crystal & symmetry & case & functional & remark & result \\
\hline
Ga₂Al & P4/mmm & neutral aluminum interstitial, simulation box of 54 atoms & HISS & - & electronic DOS in a window of about ±0.4 eV centered on the Fermi energy 0.318 states/eV per atom \\
WSi2C3 & P3m1 & N substituting for C (next to 4 Si), 1 in 12 & GGA-PBEsol & - & electronic DOS in a window of about ±0.4 eV centered on the Fermi energy 0.359 states/eV per atom \\
MnFe6Pt3Ni4 & P4mm & Co substituting for Fe (site 4 of 6), 16.7% Co & r²SCAN & - & electronic DOS in a window of about ±0.4 eV centered on the Fermi energy 0.702 states/eV per atom; degree of spin polarisation around E_F -57.41 %; net spin magnetic moment per cell 25.11 Bohr magnetons; maximum spin magnetic moment on a single atom 3.704 Bohr magnetons \\
Sr2MgRh4Ge3 & C222 & - & r2SCAN+SOC & - & electronic DOS in a window of about ±0.4 eV centered on the Fermi energy 0.410 states/eV per atom \\
Mo₃VS₆Se₂ & Pm & neutral missing selenium atom (next to 1 Mo and 2 V), simulation box of 24 atoms & HSE06+D3(BJ) & doubtful: the average over energy may be far from the value at the Fermi level itself, and can even change the other way & electronic DOS in a window of about ±0.4 eV centered on the Fermi energy 0.068 states/eV per atom \\
Hf6ZrC3N4 & C2/m & neutral C interstitial, 42-atom cell & r2SCAN+SOC & - & electronic DOS in a window of about ±0.4 eV centered on the Fermi energy 0.238 states/eV per atom \\
Ba5Al5P & P-6m2 & neutral P vacancy, 44-atom cell & GGA-PBEsol & - & electronic DOS in a window of about ±0.4 eV centered on the Fermi energy 0.489 states/eV per atom \\
Pt2GeSi & Pmc21 & - & HISS & - & electronic DOS in a window of about ±0.4 eV centered on the Fermi energy 0.194 states/eV per atom \\
Ba₂Pt₃PdGa₄ & C222 & gallium-site tin (site 3 of 3), sublattice concentration 1/12 & optB88-vdW & - & electronic DOS in a window of about ±0.4 eV centered on the Fermi energy 0.544 states/eV per atom \\
Cu₂NiIn & P4/nmm & - & GGA-PBEsol & - & electronic DOS in a window of about ±0.4 eV centered on the Fermi energy 0.425 states/eV per atom \\
NbV₅CoRh & Pmm2 & - & LDA & - & electronic DOS in a window of about ±0.4 eV centered on the Fermi energy 1.093 states/eV per atom \\
U₂Ni₂In & P4/mbm & - & GGA-PBEsol & - & electronic DOS in a window of about ±0.4 eV centered on the Fermi energy 2.426 states/eV per atom; maximum spin magnetic moment on a single atom 1.013 Bohr magnetons \\
Sc₂InAlC & P4/mmm & - & r2SCAN+SOC & - & electronic DOS in a window of about ±0.4 eV centered on the Fermi energy 0.232 states/eV per atom \\
Y₈GeAs₃Te₃ & R-3m & neutral missing yttrium atom (6-fold site), simulation box of 30 atoms & HSE & - & electronic DOS in a window of about ±0.4 eV centered on the Fermi energy 0.293 states/eV per atom \\
CaPd₂Au₁₀ & P-1 & neutral missing gold atom (10-fold site), simulation box of 26 atoms & HSE12s & - & electronic DOS in a window of about ±0.4 eV centered on the Fermi energy 0.285 states/eV per atom \\
Y₂Ni₃TiGe₄ & P-4m2 & nickel-site manganese (8-fold site), sublattice concentration 1/12 & GGA-PBEsol & - & electronic DOS in a window of about ±0.4 eV centered on the Fermi energy 0.534 states/eV per atom \\